DFT results

When Ag3In2BiO6(010) (space group C2/m) (10.2 Å film) is calculated with PBEsol0, the calculated VBM–CBM gap is 3.28 eV.
When GeSiO4(001) (space group P-42_1m) (16.7 Å film) is calculated with HSE, the calculated VBM–CBM gap is 2.76 eV.
When MgCdZnO3 (space group P3m1) is calculated with GGA-PBEsol, the calculated VBM–CBM gap is 0.44 eV.
We ran rSCAN on WN2 (space group P6_3/mmc) and found that its calculated VBM–CBM gap is 1.35 eV.